First-principles data

Calculations on the etch step (*O)SiF3 + HF(g) + H2O(g) → *OH + H2O(g) + SiF4(g) (HF breaking the last Si-O back bond, with H2O as the proton's relay) on α-cristobalite SiO2(101) with 4.9 single silanols per nm² (1.63 nm² cell) with HSE06-D3(BJ)//r²SCAN+rVV10 with a CCSD(T) cluster correction (remark: r2SCAN+rVV10 missed its lab check on barriers; a barrierless path may exist; a higher saddle may lie on the way; the saddle covers only a later part of the step; the saddle covers only part of the step) yield an activation barrier relative to the adsorbed reactants of 0.66 eV, a transition-state energy minus the sum of the isolated reactant energies of -0.53 eV, an Ea,rev (from adsorbed products) of 0.45 eV and an overall activation energy (maximum energy rise from any state to any later state, desorption included) of 1.26 eV. Calculations on the point defect Y_Al in AlN (aluminum nitride) (charge +1, spin 1/2, about Cs symmetry, nucleus: Al with 4 N at 1.86 to 1.90 Å, 5.27 Å from the atom with the most spin, mean of 2 alike) with r²SCAN on HSE06 geometries (remark: the isotropic part lacks core polarization) yield an isotropic hyperfine parameter a for ²⁷Al of 1.53 MHz and a b(²⁷Al) = (A∥ − A_iso)/2 of 0.18 MHz. With DFT-HSE06, we obtain for the Mg_Ga–Fe_Ga complex in β-gallium oxide in C2/m (charge 0, spin 2, on the Ga site with 6 O at a mean 2.00 Å and the Ga site with 6 O at a mean 2.00 Å, about C1 symmetry) a combined contribution of all iron atoms to the net spin magnetisation of 3.63 electrons, a combined contribution of all gallium atoms to the net spin magnetisation of 0.04 electrons, a combined contribution of all magnesium atoms to the net spin magnetisation of 0.00 electrons and a combined contribution of all oxygen atoms to the net spin magnetisation of 0.33 electrons. With HSE06-D3(BJ)//r²SCAN+rVV10, we obtain for the etch step (*Si)2CF2 + F(g) → (*Si)CF3 + *Si• (F• breaking the C-Si back bond, from the C side; once the site has reacted with 1 F2; C in place of the reacting Si atom) on Si(100)-(2×1), with one F on each dimer atom (1.18 nm² cell) (remark: not checked against measurements; its electronic state is in doubt) a reaction energy with the separated reactants as the zero of energy of -2.70 eV. With DFT-HSE06, we obtain for a vacancy of In next to a vacancy of O in bixbyite In2O3 in Ia-3 (on the In site with 6 O neighbours at a mean 2.19 Å, net spin 1 μB at charge 0 and 0 μB at charge -1) (remark: one charge is never the lowest (negative U); the host also self-traps holes; from an extrapolated curve; such barriers missed their lab check, and real ones can be far lower) a classical barrier for hole capture at charge state -1 (configuration-coordinate diagram) of 0.08 eV. With DFT-r2SCAN, we obtain for a freestanding [110]-oriented nanowire, 0.86 nm in diameter, of Al3Ti (titanium trialuminide) in I4/mmm (tI8 D0₂₂ lattice, 20 atoms per period along the axis, as Al15Ti5) (remark: magnetic here, unlike the bulk, perhaps spuriously) a mean bond-length relaxation (d_relaxed − d_ideal)/d_ideal from the ideal cut of -1.5 % and a maximum wire width measured from nucleus to nucleus of 7.3 Å. With r²SCAN-D4//ωB97X-D3(BJ), we obtain for the gas-phase protolysis Ti(N(CH3)2)2Cl2 + CH3OH → Ti(N(CH3)2)2(CH3O)Cl + HCl (remark: the same calculation in ωB97M-V missed its lab check on activation energies; the saddle lies below the separated products) a Δ‡H at 298 K (singlet PES, referenced to separated reactants) of 1.9 kJ mol⁻¹. With DFT-HSE06, we obtain for Ga-on-As substitution close to the Al2O3/In0.5Ga0.5As(110) heterointerface (5.1 Å into the In0.5Ga0.5As from interface 1, the upper (110) face of In0.5Ga0.5As against Al2O3, site bonded to 2 Ga + 2 In) (remark: one site in one model) a total spin moment in charge state +2 of 0.00 μB, a length of the shortest bond formed by the Ga atom, with Ga, in the +2 charge state of 2.468 Å and a q_IAO(Ga), charge state +2 of 0.09 e. Calculations on the reaction S(g) → S(surface) on aluminum (100) surface, bare before adsorption, with 6.3 × 10¹⁴ S atoms/cm² adsorbed (1.27 nm² surface cell) with r²SCAN+rVV10 (remark: this method missed its lab check; a rebuilt layer, which a real surface needn't reach) yield a ΔEr averaged over coverage from 0 to this value of -5.12 eV. With r²SCAN+rVV10 on rescaled rev-vdW-DF2 geometries, we obtain for substitutional Rh at a site 1.9 Å below the Pd(100) surface (remark: the same calculation in rev-vdW-DF2 missed its lab check on pure metals) a Rh_Pd defect formation energy with chemical potentials from solid Rh and solid Pd of 0.29 eV and an energy of segregation from the corresponding site 3.9 Å deep to this site (negative if favorable) of 0.02 eV. With DFT-r2SCAN, we obtain for Ga on As's site next to N on As's site in zinc-blende GaAs in F-43m (charge 0, Cs symmetry, local vibrational mode: the 2nd highest of 3) (remark: the ground state's spin is unsure; another spin is lower in r2SCAN) a proportion of the vibrational mode's kinetic energy localised on the nitrogen of the defect of 0.94, a fractional contribution to the mode kinetic energy from a Ga neighbour 2.07 Å away from the N of the defect of 0.02 and an angle between ⟨110⟩ and the displacement of the defect N atom of 2 degrees. Calculations on a bilayer of GaSe-type Ga2SSe (S-Ga-Ga-Se from the bottom) in AbbA BaaB stacking (anion positions in capital letters, lowest atomic plane first) with rev-vdW-DF2 (remark: not checked against measurements) yield a dipole potential step (upper vacuum relative to lower vacuum) of 492.1 mV, an in-plane rigid-layer mode frequency of 13.5 1/cm and an ω_LBM (rigid layers) of 27.7 1/cm. With DFT-r2SCAN, we obtain for the point defect W_i in AlCTi2 in P63/mmc (remark: not checked against measurements; a lower, disordered structure isn't counted; it pushes an atom of Ti off its site) a solution energy of W relative to bulk W of 2.71 eV. With DFT-HSE06, we obtain for extra Si atom at an interstitial site near the SiO2/Si3N4 interface (interface 1, 2.4 Å into a-Si3N4, bonds to 2 N + 1 O + 1 Si (q = +2) and to 2 N + 1 Si (q = -2)) (remark: one site in one model; this method missed its lab check) an a_iso (29Si, atom with the most spin, q = +1) of -1009.5 MHz. With rev-vdW-DF2, we obtain for an ordered monolayer of the amine C8H19N (R-NH2 → RNH2*, R = octyl) on pristine (110) surface of rutile SnO2 (3.11 molecules/nm², 2 per cell) (remark: sensitive to the slab's thickness) a no. of gauche bonds in tails of 0 per cell, a mean number of adsorbate–substrate bonds of 1 per molecule and an avg. bond length, adsorbate N to substrate Sn of 2.28 Å. With ωB97M-V//ωB97X-D3(BJ), we obtain for the entrance-channel complex of the gas-phase TaH3(CH3O)2 + BH3 → TaH4(CH3O) + BH2OCH3 exchange reaction (calculated as a singlet) (remark: not checked against measurements) a relative enthalpy at 298 K (vs. separated reactants) of -163.9 kJ mol⁻¹. Calculations on Sc on Si's site next to a vacancy of C in 4H-SiC in P63mc (4H polytype, charge -1, on the C site with 4 Si at 1.88 to 1.90 Å and the Si site with 4 C at 1.88 to 1.89 Å, atom: Si with 3 C at 1.90 to 1.91 Å, 1.9 Å from the defect) with r²SCAN ΔSCF (remark: such values missed their lab check; the ground state's spin is unsure; the frozen core may make Si's shifts 10 to 20% too large) yield a silicon 2p core-electron binding energy minus its value at the same site in the defect-free lattice of -1.52 eV, a Si 2p core-level binding energy shift relative to the average over Si sites in the perfect crystal of -1.50 eV, an initial-state contribution to the Si 2p core-level shift relative to the same site in the perfect crystal of -1.16 eV and a screening contribution to the Si 2p binding-energy shift with respect to the corresponding site in the pristine crystal of -0.36 eV. With DFT-HSE06, we obtain for the Ge_C–B_C complex in diamond (carbon) (charge 0, spin 1/2, about C3v symmetry, nucleus: C with 4 C at 1.53 to 1.55 Å, 2.29 Å from the atom with the most spin, mean of 3 alike) a smallest-magnitude principal value of the ¹³C hyperfine tensor of 19.4 MHz, a middle principal component of the carbon-13 HFC tensor (ordered by magnitude) of 19.6 MHz, a principal ¹³C hyperfine coupling constant of largest magnitude of 36.7 MHz and a core polarisation term of the ¹³C isotropic HFCC of -5.56 MHz. With rev-vdW-DF2, we obtain for AlCl2/D0_23-ZrAl3(110) (Al-terminated) (remark: this method missed its lab check) a formation energy referenced to solid Al and gas-phase HCl and H2 of -3.40 eV. Calculations on one excess H2O in molecular or dissociated (2 OH) form in a-InGaZnO (In/Ga/Zn = 1/1/4) with HSE06 (relaxed in HSE06) (remark: a learned potential made the glass; not checked against measurements, and a related check on crystals missed) yield a standard deviation over sites beside voids of the energy as two hydroxyls minus that as the intact molecule of 0.40 eV. With rev-vdW-DF2, we obtain for the reaction Ru(C2H5)Cp(CO)2* → Ru(C2H5)(CO)2* + (Cp)* on Ru(0001) precovered with 10.1 H per nm² (1.59 nm² cell) (remark: this method missed its lab check on clean surfaces' barriers; the barrier may be too high, as the path starts above the reactants' lowest state; the search may have missed a lower arrangement of the layer; DFT didn't follow the whole path) a barrier height from the adsorbed reactant to the transition state of 1.34 eV and an apparent activation energy relative to the gas-phase reactant of -1.12 eV. Calculations on a Si atom (bonded to 3 H and N; one of 2 alike) of intact adsorbed trisilylamine on surface-hydroxylated anatase TiO2(001) (4.7 OH_t/nm²) (θ = 0.78 nm⁻²) with r²SCAN ΔSCF on r²SCAN+rVV10 geometries (remark: not checked against measurements; the real surface's full reconstruction is left out) yield a Si 2p3/2 BE shift from the gas-phase SiH3(NSi2H6) value for Si with bonds to 3 H and N of -0.70 eV, an initial-state contribution to the Si 2p3/2 core-level shift relative to Si bonded to 3 H and N in gaseous SiH3(NSi2H6) of 0.64 eV and a screening contribution to the Si 2p3/2 CLS relative to gas-phase SiH3(NSi2H6) (Si bonded to 3 H and N) of -1.34 eV. With rev-vdW-DF2, we obtain for Mn at the coincidence interface of Cu(111) with two sheets of 2H-MoS2 (solute coverage 1 atom per 1.04 nm², 19:12 coincidence cell, 6.6° rotation, MoS2 strained -0.2% and -0.2%) (remark: the same calculation in r2SCAN missed its lab check; an idealized interface, with no sites tried inside the MoS2) a change in ideal work of separation per segregant atom, Rice-Wang thermodynamic model, segregant on the Cu fracture surface (negative if embrittling) of 0.14 eV. Calculations on adsorbed cyclic CCCHCHCH on the CoSi2(110) surface exposing both Co and Si with RPBE//rev-vdW-DF2 (remark: the same calculation in rev-vdW-DF2 missed its lab check; the surface itself rearranges) yield a formation energy ΔEf with respect to gaseous CH4 and H2 of 6.99 eV. Calculations on gaseous RuOF (name: fluorooxoruthenium) with binary-encounter-Bethe (BEB) theory on G0W0 levels//ωB97X-D3(BJ) (remark: not checked against measurements; a ground state's spin is unsure) yield a peak value of the total electron ionisation cross-section Q_ion of 8.32 Å² and an electron energy at the ionization cross section maximum of 92 eV. With r²SCAN+rVV10, we obtain for P on N's site beside a vacancy of N in free-standing monolayer h-BN a favoured charge state q for EF in the middle of the gap of 0.00 e. Calculations on an individual Pt adatom on Ag(111) at +3% (tensile) in-plane biaxial strain with r²SCAN+rVV10 (remark: this method missed its lab check on metal adatoms) yield an adatom adsorption energy, E_ads = E(slab+atom) − E(slab) − E(atom) of -4.145 eV. With optB88-vdW//rev-vdW-DF2, we obtain for SiH2I2* → SiHI2* + H* over Si-terminated TaSi2(10-12) in the presence of 7.9 CH3 per nm² (surface cell area 1.53 nm²) (remark: the same calculation in rev-vdW-DF2 missed its lab check on clean surfaces' barriers; the layer has a lower arrangement that the search missed; the surface itself rearranges; the saddle is mainly another motion than the bond's breaking; it binds differently on the clean surface; the clean surface's value is doubtful) a coverage-induced shift of the transition-state energy from its clean-surface value, both relative to the gas phase of 1.15 eV. Calculations on H2O2 on Mo(110) with 8.9 preadsorbed Cl atoms per nm² (surface cell area 1.12 nm²) with optB88-vdW//rev-vdW-DF2 (remark: the same calculation in rev-vdW-DF2 missed its lab check on clean surfaces; an adsorbed state may be short-lived; only a state on top of the layer, and a chemisorbed one may have been missed) yield an adsorption energy (negative values indicate binding) of -0.26 eV. Calculations on the H_i–Ta_Hf complex in HfZrO4 (HZO) in Pc (total magnetic moment 1 μB for q = -1 and 0 μB for q = -2, metastable configuration at q = -1) with DFT-r2SCAN (remark: this method missed its lab check) yield a (2-/-) CTL above the VBM of 3.89 eV and a (2-/-) CTL below the CBM of 0.57 eV. Calculations on Zr substituting for one Si atom in the outermost layer of the Mo/Si-terminated tetragonal MoSi2(110) surface with RPBE on rescaled rev-vdW-DF2 geometries (remark: the same calculation in rev-vdW-DF2 missed its lab check on pure metals) yield a Zr_Si defect formation energy with chemical potentials from solid Zr and solid Si of -0.09 eV and an energy of segregation from the corresponding site 4.5 Å deep to this site (negative if favorable) of -1.99 eV. Calculations on the reaction SiH3N(CH3)2* → SiH2N(CH3)2* + H* on Si-terminated C54-TiSi2(111) precovered with 8.8 Si per nm² (1.36 nm² cell) with harmonic transition-state theory on optB88-vdW//rev-vdW-DF2 (remark: the same calculation in rev-vdW-DF2 missed its lab check on clean surfaces' barriers) yield a log10(k1/s⁻¹), forward step, T = 200 °C of 4.5, a log10(k1/s⁻¹), forward step, T = 300 °C of 5.8, a log10(k1/s⁻¹), forward step, T = 400 °C of 6.7, a lg(k_rev/s⁻¹) at 300 °C, site-normalised, unit coverages of 2.5 and a log10 of the reactive sticking coefficient at 300 °C of -4.8.